Computed values

orthorhombic SeO2Cl2 (Fdd2, orthorhombic), pressure: 8 GPa by rev-vdW-DF2 (remark: doubtful) => harmonic mean of the directional hole effective masses 2.075 m₀
cubic perovskite KTaO3 by LDA (remark: doubtful) => harmonic mean of the directional hole effective masses 1.398 m₀
triclinic C6H8O4 (P1, triclinic), +3.6% biaxial strain parallel to (010), zero out-of-plane strain by r²SCAN+D3(BJ) (remark: doubtful) => harmonic mean of the directional hole effective masses 5.268 m₀
rhombohedral ZnSnSe (R3m, rhombohedral) by r²SCAN (remark: doubtful: it relaxed to a cell whose proportions differ from the given one's by over 8%) => harmonic mean of the directional hole effective masses 0.738 m₀
monoclinic ordered Ge0.5Si0.5O2 (C2, monoclinic) by GGA-PBEsol (remark: doubtful) => harmonic mean of the directional hole effective masses 3.507 m₀
GeAsS3 (C2/m) by r²SCAN+rVV10 => harmonic mean of the directional hole effective masses 1.059 m₀, median ħω of optical transitions 4.286 eV
rhombohedral SrB2PtO6 (R-3, rhombohedral), -3.6% biaxial strain parallel to (0001), zero out-of-plane strain by TASK => harmonic mean of the directional hole effective masses 2.143 m₀
monoclinic AgZn2GaS2Se2 (Cm, monoclinic) by GGA-PBEsol => harmonic mean of the directional hole effective masses 0.276 m₀
InNF (C2/m) by rVV10 => harmonic mean of the directional hole effective masses 1.999 m₀
monoclinic PbSn4Te5 (C2/m, monoclinic) by GAM (remark: doubtful: the gap is so narrow that the bands may be inverted) => harmonic mean of the directional hole effective masses 0.047 m₀
cubic CaTiF6 (Fm-3m, cubic) by r²SCAN (remark: doubtful) => harmonic mean of the directional hole effective masses 4.665 m₀
monoclinic C6N6O3 (P21, monoclinic), biaxial ε_∥ = +0.75%, (001) plane by r²SCAN+D3(BJ) (remark: doubtful) => harmonic mean of the directional hole effective masses 6.367 m₀
Mg2ZnBN3 (P63/mmc) by MN12-L => harmonic mean of the directional hole effective masses 0.399 m₀
C16Co3CrNO14 (P21/m), at 6 GPa by rVV10 (remark: doubtful: the cell isn't fully relaxed) => harmonic mean of the directional hole effective masses 4.269 m₀
orthorhombic Li9BiSb2 (Immm, orthorhombic), biaxial ε_∥ = +0.75%, (001) plane by GLLB-SC => harmonic mean of the directional hole effective masses 0.283 m₀
tetragonal perovskite SrZrO3, pressure: 12 GPa by TASK (remark: doubtful) => harmonic mean of the directional hole effective masses 0.812 m₀
orthorhombic SiH3BrClF (Pnma, orthorhombic) by vdW-DF-cx (remark: doubtful) => harmonic mean of the directional hole effective masses 3.734 m₀
orthorhombic BaSr2CaS4 (Cmmm, orthorhombic), biaxial ε_∥ = -2%, (001) plane by GGA-PBEsol => harmonic mean of the directional hole effective masses 0.499 m₀, strain energy E_s 7.704 meV/atom, average in-plane stress (tensile positive) -2.233 GPa
monoclinic Ge6H22N2O6P2 (P21/c, monoclinic) by r²SCAN+rVV10 (remark: doubtful) => harmonic mean of the directional hole effective masses 3.653 m₀
monoclinic GaAl7P2As6 (Pm, monoclinic), biaxial ε_∥ = -2%, (100) plane by GLLB-SC => harmonic mean of the directional hole effective masses 0.307 m₀
monoclinic C4H9P7 (P21/m, monoclinic) by r²SCAN+D3(BJ) => harmonic mean of the directional hole effective masses 1.592 m₀
AgCuCdSiS4 (I-4) by GAM (remark: doubtful) => harmonic mean of the directional hole effective masses 1.356 m₀
beta-KrF2, pressure: 1 GPa by r²SCAN+D3(BJ) => harmonic mean of the directional hole effective masses 1.947 m₀
monoclinic Li2CuBiS4 (Pc, monoclinic) by r²SCAN (remark: doubtful: the gap is so narrow that the bands may be inverted) => harmonic mean of the directional hole effective masses 0.447 m₀
tetragonal LaOBr (P4/nmm, tetragonal) by TASK => harmonic mean of the directional hole effective masses 0.845 m₀
triclinic C10H10O4Te2 (P-1, triclinic), pressure: 0.5 GPa by SG4 => harmonic mean of the directional hole effective masses 1.182 m₀
alpha-PbO (P4/nmm), -2% uniaxial strain along [100] by r²SCAN+rVV10 => harmonic mean of the directional hole effective masses 1.797 m₀, strain energy E_s 0.045 meV/atom, uniaxial stress (tension positive) -0.026 GPa
hexagonal NaGeP (P63mc, hexagonal) by r²SCAN => harmonic mean of the directional hole effective masses 0.440 m₀
Sc3GaAl2N6 (Cm), -0.8% uniaxial strain along [001] by r²SCAN => harmonic mean of the directional hole effective masses 0.622 m₀, strain energy E_s 0.683 meV/atom, uniaxial stress (tension positive) -2.063 GPa
rhombohedral BaTl2MoWO8 (R3m, rhombohedral) by GGA-PBEsol => harmonic mean of the directional hole effective masses 1.128 m₀
triclinic Mg2V2O7 (P-1, triclinic), uniaxial [010] strain of +0.5% by r²SCAN+rVV10 (remark: doubtful) => harmonic mean of the directional hole effective masses 2.486 m₀
orthorhombic Pb4SSe2Te (F222, orthorhombic) by r²SCAN (remark: doubtful) => harmonic mean of the directional hole effective masses 0.122 m₀